Computed values

## FePt2ScO6 (space group Cccm)
r²SCAN+U results
ρ: 8.62 g/cm³

## MgRh2TiO6 (space group R3)
r²SCAN+U results
ρ: 6.00 g/cm³
decomposition energy ΔEd (compound minus competing phases): 41 meV per atom

## NiPd3O6 (space group R3)
r²SCAN+U results
ρ: 7.23 g/cm³
decomposition energy ΔEd (compound minus competing phases): 98 meV per atom

## wakefieldite (YVO4)
DFT (r2SCAN) results
ρ: 4.24 g/cm³
decomposition energy ΔEd (compound minus competing phases): -200 meV per atom
energy of cohesion: 6.65 eV/atom
experimental value: density = 4.22 g/cm³ (298 K)